{"formula": "Zn-site-doped ZnTe (F-43m) with 5.6×10²⁰ In atoms per cm³ (3.12% of that sublattice)", "case": "periodically repeated neutral impurity, at the pure host's r2SCAN+rVV10 lattice constants, SOC not included", "xc": "TASK on r2SCAN geometries", "remark": "not checked against measurements; one dopant per cell can't show mixed charge states", "number of free carriers per dopant in the host's bands": 0.00}
{"formula": "HfS2 (P-3m1) with Re on 11.1% of the Hf sites (1.7×10²¹ cm⁻³)", "case": "bulk layered crystal, periodic array of neutral dopants, at the undoped r2SCAN+rVV10 lattice, no spin-orbit coupling", "xc": "TASK on r2SCAN+rVV10 geometries", "remark": "not checked against measurements; one dopant per cell can't show mixed charge states", "number of free carriers per dopant in the host's bands": 0.00}
{"formula": "HfS2, P-3m1 phase, with 1.04% of S replaced by As (3.1 × 10^20 cm^-3)", "case": "layered bulk, neutral dopants in a periodic supercell, undoped r2SCAN+rVV10 lattice parameters, without SOC", "xc": "TASK on r2SCAN+rVV10 geometries", "remark": "not checked against measurements; one dopant per cell can't show mixed charge states", "number of free carriers per dopant in the host's bands": 0.00}
{"formula": "AlSb (F-43m) with Sn on 1.56% of the Al sites (2.7×10²⁰ cm⁻³)", "case": "periodic array of neutral dopants, at the undoped r2SCAN+rVV10 lattice, no spin-orbit coupling", "xc": "LAK on r2SCAN geometries", "remark": "not checked against measurements; one dopant per cell can't show mixed charge states", "number of free carriers per dopant in the host's bands": 0.00}
{"formula": "heavily C-doped InAlP2 (P-4m2) with 6.25% substitution on the Al sublattice (6.8×10²⁰ cm⁻³)", "case": "ordered alloy, periodic neutral dopants, undoped r2SCAN lattice, site symmetry m, no SOC", "xc": "TASK on r2SCAN geometries", "remark": "not checked against measurements; another form is close in energy, and other methods may prefer it; one dopant per cell can't show mixed charge states", "number of free carriers per dopant in the host's bands": 0.00}
{"formula": "ZnO (P63mc) with Pb on 2.78% of the Zn sites (1.2×10²¹ cm⁻³)", "case": "periodic array of neutral dopants, at the undoped r2SCAN lattice, no spin-orbit coupling", "xc": "HSE06 on r2SCAN geometries", "remark": "not checked against measurements; one dopant per cell can't show mixed charge states", "number of free carriers per dopant in the host's bands": 0.00}
{"formula": "SnO2 (P42/mnm) with Pb on 2.08% of the Sn sites (5.7×10²⁰ cm⁻³)", "case": "periodic array of neutral dopants, at the undoped r2SCAN lattice, no spin-orbit coupling", "xc": "r2SCAN", "remark": "not checked against measurements", "number of free carriers per dopant in the host's bands": 0.00}
{"formula": "InAlP2 (P-4m2) with Ge on 3.12% of the Al sites (3.4×10²⁰ cm⁻³)", "case": "ordered alloy, periodic array of neutral dopants, at the undoped r2SCAN lattice, no spin-orbit coupling", "xc": "r2SCAN", "remark": "not checked against measurements; one dopant per cell can't show mixed charge states", "number of free carriers per dopant in the host's bands": 0.00}
{"formula": "Al-site-doped AlAs (F-43m) with 6.8×10²⁰ C atoms per cm³ (3.12% of that sublattice)", "case": "periodic dopants in charge state q = 0, undoped lattice parameters from r2SCAN, w/o SOC", "xc": "LAK on r2SCAN geometries", "remark": "not checked against measurements; one dopant per cell can't show mixed charge states", "number of free carriers per dopant in the host's bands": 0.00}
{"formula": "monoclinic β-Ga2O3 (C2/m) with 4.17% of the Ga atoms replaced by Pb (1.6×10²¹ cm⁻³)", "case": "neutral dopant in a periodic supercell, site coordinated by 6 O, undoped r2SCAN lattice parameters, C_s site symmetry, without SOC", "xc": "TASK on r2SCAN geometries", "remark": "not checked against measurements; another form is close in energy, and other methods may prefer it; one dopant per cell can't show mixed charge states", "number of free carriers per dopant in the host's bands": 0.00}
{"formula": "Zn2SnO4 (P4122) with Si on 6.25% of the Sn sites (7.7×10²⁰ cm⁻³)", "case": "periodic array of neutral dopants, at the undoped r2SCAN lattice, no spin-orbit coupling", "xc": "r2SCAN", "remark": "not checked against measurements", "number of free carriers per dopant in the host's bands": 0.00}
{"formula": "rutile GeO2 (P42/mnm) containing 2.2×10²¹ cm⁻³ substitutional Zr on Ge sites (6.25% site fraction)", "case": "periodic dopants in charge state q = 0, undoped lattice parameters from r2SCAN, w/o SOC", "xc": "HSE06 on r2SCAN geometries", "remark": "not checked against measurements", "number of free carriers per dopant in the host's bands": 0.00, "theoretical band gap of the undoped host [eV]": 3.719, "theoretical gap between the doped cell's filled and empty bands (at the sampled k-points) [eV]": 4.052}
{"formula": "3C-SiC (F-43m) at a substitutional Pb doping level of 7.6×10²⁰/cm³ (1.56% of Si sites)", "case": "periodic dopants in charge state q = 0, undoped lattice parameters from r2SCAN, w/o SOC", "xc": "HSE06 on r2SCAN geometries", "remark": "not checked against measurements", "number of free carriers per dopant in the host's bands": 0.00, "theoretical band gap of the undoped host [eV]": 2.223, "theoretical gap between the doped cell's filled and empty bands (at the sampled k-points) [eV]": 2.208}
{"formula": "In-site-doped InP (F-43m) with 6.1×10²⁰ Y atoms per cm³ (3.12% of that sublattice)", "case": "periodically repeated neutral impurity, at the pure host's r2SCAN+rVV10 lattice constants, SOC not included", "xc": "HSE06 on r2SCAN geometries", "remark": "not checked against measurements", "number of free carriers per dopant in the host's bands": 0.00, "theoretical band gap of the undoped host [eV]": 1.393, "theoretical gap between the doped cell's filled and empty bands (at the sampled k-points) [eV]": 1.510}
{"formula": "Sn-doped MgZnO2 (Pmc2₁) with 3.12% of the Zn sites replaced by Sn (6.6×10²⁰ cm⁻³)", "case": "long-range-ordered alloy, regularly spaced neutral dopants, constrained to the pristine r2SCAN cell, no SO coupling", "xc": "r2SCAN", "remark": "not checked against measurements; one dopant per cell can't show mixed charge states", "number of free carriers per dopant in the host's bands": 0.00}
{"formula": "Sb-site-doped AlSb (F-43m) with 2.7×10²⁰ O atoms per cm³ (1.56% of that sublattice)", "case": "neutral dopants in periodic images, cell of undoped host at r2SCAN+rVV10, 3m, no SOC", "xc": "LAK on r2SCAN geometries", "remark": "not checked against measurements; one dopant per cell can't show mixed charge states", "number of free carriers per dopant in the host's bands": 0.00}